| Compound | Space group | Case | Functional | Remark | Result |
|---|---|---|---|---|---|
| monoclinic Nb2O8ZnZr | No. 3 | - | DFT (r2SCAN) | - | Zn root mean square displacement (1D RMSD) at 298 K 0.089 Å; Zr root mean square displacement (1D RMSD) at 298 K 0.072 Å; Nb root mean square displacement (1D RMSD) at 298 K 0.065 Å; O root mean square displacement (1D RMSD) at 298 K 0.081 Å |
| cubic F6PdSb | No. 225 | - | DFT (r2SCAN) | - | magnon stiffness 1970 meV Å²; micromagnetic exchange constant 5.6 pJ/m |
| Ge2Nb2O9/monolayer WSe2 interface | - | - | DFT (r2SCAN) | a learned potential made the glass; this method failed its lab check | gate dielectric density 3.690 g/cm³; high-frequency dielectric constant of the insulator 3.280 |
| orthorhombic HfNiPtRh | No. 47 | - | DFT (r2SCAN) | - | electric field gradient Vzz at Pt 12.5 ×10²¹ V/m²; asymmetry parameter η of the Pt EFG tensor 0.72 |
| tetragonal Ca4OPSb | No. 107 | - | r2SCAN with spin–orbit coupling | - | σa/τ (undoped, 600 K) 6.4e-06 ×10¹⁸ per Ω m s; intrinsic electrical conductivity in the c direction divided by the relaxation time at 600 K 1.2e-06 ×10¹⁸ per Ω m s |
| rhombohedral CCaN2 | No. 166 | Ca_i center, Δμ at the growth limit of lowest defect ΔHf | r2SCAN with HSE06 band edges | further charges may be stable | defect formation energy at the valence band maximum (q = +1) -0.29 eV |
| trigonal C6Mn2N6Ru | No. 162 | temperature: 300 K | DFT (r2SCAN) | - | κph 3.9 W/mK; phonon thermal conductivity of the isotopically pure crystal 3.9 W/mK; lattice thermal conductivity of a polycrystal with 100 nm grains 2.8 W/mK; phonon thermal diffusivity 1.9 mm²/s; heat-capacity-weighted relative anharmonic linewidth (% of phonon frequency) 3.2 |
| monoclinic N3NbSr2 | No. 15 | V_Nb center | r2SCAN with HSE06 band edges | further charges may be stable | ε(0/−) − Ev 2.17 eV; Ec − ε(0/−) 1.19 eV |
| hexagonal CoMg14Sb | No. 187 | - | DFT (r2SCAN) | - | electric field gradient Vzz at Co -2.84 ×10²¹ V/m²; asymmetry parameter η of the Co EFG tensor 0.12; magnitude of CQ(Co) 28.9 MHz; highest Co NQR frequency 6.18 MHz; electric field gradient Vzz at Sb 6.85 ×10²¹ V/m²; asymmetry parameter η of the Sb EFG tensor 0.01 |
| La3IrSb | Pnma | - | r2SCAN+rVV10 | - | electric field gradient Vzz at Ir -22.6 ×10²¹ V/m²; asymmetry parameter η of the Ir EFG tensor 0.61; magnitude of CQ(Ir) 445 MHz; highest Ir NQR frequency 236 MHz |
| Sr2Ir2Sn | C2/c | 193Ir Mössbauer spectrum | DFT (r2SCAN) | - | Ir Mössbauer ΔEQ -1.76 mm/s; electric field gradient Vzz at Ir -10.2 ×10²¹ V/m²; asymmetry parameter η of the Ir EFG tensor 0.87 |
| BaAgP | P63/mmc | - | HSE06 with spin–orbit coupling | - | thermoelectric power of the undoped crystal parallel to the c axis at 600 K 3 μV K⁻¹; thermoelectric power of the undoped crystal parallel to the c axis at 900 K 34 μV K⁻¹ |
| monoclinic Ba2InIr2 | No. 15 | Mössbauer hyperfine parameters of 193Ir | DFT (r2SCAN) | - | Ir Mössbauer ΔEQ -1.73 mm/s; electric field gradient Vzz at Ir -10.5 ×10²¹ V/m²; asymmetry parameter η of the Ir EFG tensor 0.65 |
| KAuCO3 | Ibca | 197Au Mössbauer spectrum | DFT (r2SCAN) | - | Au Mössbauer ΔEQ -2.30 mm/s; electric field gradient Vzz at Au -21.0 ×10²¹ V/m²; asymmetry parameter η of the Au EFG tensor 0.44 |
| rhombohedral ordered BaPt3Ga0.5Al0.5 | No. 166 | - | DFT (r2SCAN) | - | electric field gradient Vzz at Pt 27.8 ×10²¹ V/m²; asymmetry parameter η of the Pt EFG tensor 0.77 |
| rhombohedral Co3IrTi4 | No. 166 | - | DFT (r2SCAN) | - | electric field gradient Vzz at Ir -3.07 ×10²¹ V/m²; asymmetry parameter η of the Ir EFG tensor 0.00; magnitude of CQ(Ir) 60.5 MHz; highest Ir NQR frequency 30.3 MHz |